First-principles data

crystal	system	method	remark	result
amorphous HfO2 surface bearing 6.7 OH groups per nm²	reaction C6H6O3P* + H* → C6H6 + HO3P* at a full inhibitor layer of phenylphosphonic acid (bound by PhPO3H2 + OH* → PC6H5O3* + H* + H2O; 3.3 per nm²), supercell area of 1.19 nm²	r2SCAN+rVV10	this method missed its lab check on layers' densities and losses; one patch of a glass that a learned potential made	activation energy E_a 2.53 eV
bare Ru(0001)	reaction Co(CO)3(NO) → Co(CO)2(NO)* + CO* at a full inhibitor layer of (dimethylamino)trimethylsilane (bound by SiMe3(NMe2) → SiC5H14N* + ½ H2; 1.9 per nm²), 1.57 nm² cell	rev-vdW-DF2//r2SCAN+rVV10	not checked against measurements; the inhibitors move aside, over an unknown barrier; the top may be a constrained point on the way into the layer	ΔE_TS (vs. separated reactants) 0.33 eV; increase in TS energy caused by the inhibitor, relative to the uninhibited surface, each at its best site 3.69 eV
a-Si2N2O with NH2, OH and NH surface densities of 1.7, 3.4 and 3.4 nm⁻²	tetrakis(tert-butoxo)hafnium adsorbed, in-plane cell area 1.18 nm², pressure of the gas 10 Pa	transition-state theory on optB88-vdW//r2SCAN+rVV10	not checked against measurements; a lower, reacted state exists; crowded by its periodic images; one patch of a glass that a learned potential made; the slab has a lower form	log10 of the equilibrium fractional coverage by the intact molecule at 250 °C, ignoring reactions -4.0
bare TaN(100) (cubic, distorted)	MoCl5 adsorbed on a full inhibitor layer of bis(dimethylamino)dimethylsilane (bound by SiMe2(NMe2)2 → SiC4H12N* + C2H6N*; 1.3 per nm²), supercell area of 1.54 nm²	transition-state theory on optB88-vdW//r2SCAN+rVV10	not checked against measurements; its electronic state is in doubt; the ideal slab's distortion is peculiar to this cell; with estimated vibrations	molecular desorption activation energy from the local Arrhenius slope at 400 °C 5.29 eV; log10 of the first-order rate constant for molecular desorption in s⁻¹ at 250 °C -31.4; log10 of the first-order rate constant for molecular desorption in s⁻¹ at 400 °C -20.0; log10 of the first-order rate constant for molecular desorption in s⁻¹ at 550 °C -12.8
(0001) surface of wurtzite CoO bearing 5.7 bridging OH groups per square nanometre, representing cobalt native oxide	bis(ethylcyclopentadienyl)ruthenium adsorbed on a full inhibitor layer of (dimethylamino)trimethylsilane (bound by SiMe3(NMe2) + H* → SiC3H9* + C2H7N; 2.8 per nm²), in-plane cell area 1.40 nm², pressure of the gas 10 Pa	transition-state theory on HSE06-D3(BJ)//r2SCAN+rVV10	not checked against measurements; with estimated vibrations	log10 of the equilibrium fractional coverage by the intact molecule at 250 °C, ignoring reactions -8.9
pristine (100) surface of TiN	dicarbonyl(methylcyclopentadienyl)(nitrosyl)molybdenum adsorbed on a full inhibitor layer of bis(dimethylamino)dimethylsilane (bound by SiMe2(NMe2)2 → SiC4H12N* + C2H6N*; 1.1 per nm²), supercell area of 1.78 nm²	transition-state theory on optB88-vdW//r2SCAN+rVV10	not checked against measurements; it binds more strongly between the inhibitors; with estimated vibrations	log10 of the first-order rate constant for molecular desorption in s⁻¹ at 150 °C 3.8
amorphous Si3N4 with 4.3×10¹⁴ cm⁻² NH2 and 4.3×10¹⁴ cm⁻² NH	reaction N-H* + Ru(EtCp)2 → N-Ru(EtCp)* + EtCpH (Ru(EtCp)2 = bis(ethylcyclopentadienyl)ruthenium) at a full inhibitor layer of pinacolborane (bound by HBpin + H* → BC6H12O2* + H2; 1.7 per nm²), in-plane cell area 1.16 nm², pressure of the gas 10 Pa	transition-state theory on rev-vdW-DF2//r2SCAN+rVV10	not checked against measurements; its edge-sharing tetrahedra may be unusually reactive; one patch of a glass that a learned potential made; the slab has a lower form; with estimated vibrations	activation energy for reaction out of the adsorbed state from the Arrhenius equation at 250 °C 2.51 eV; decadic logarithm of the rate coefficient in s⁻¹ for reaction out of the adsorbed state at 250 °C -11.3; log10 of the backward rate constant (s⁻¹) at 250 °C 10.1; Arrhenius desorption energy E_des of the gaseous product, T = 250 °C 0.87 eV; log10 of the desorption rate constant of the gaseous product in s⁻¹ at 250 °C 10.0; log10 of the reaction probability at 250 °C -24.7
bare Co(0001)	reaction Ru(EtCp)2 → Ru(EtCp)* + EtCp* (Ru(EtCp)2 = bis(ethylcyclopentadienyl)ruthenium) at a full inhibitor layer of trimethoxy(propyl)silane (bound by Si(nPr)(OMe)3 → SiC6H15O3* + ½ H2; 1.4 per nm²), 1.47 nm² cell, gas at 10 Pa	transition-state theory on optB88-vdW//r2SCAN+rVV10	not checked against measurements; from a constrained structure, not a true saddle; with estimated vibrations	decadic logarithm of the rate coefficient in s⁻¹ for reaction out of the adsorbed state at 250 °C 2.4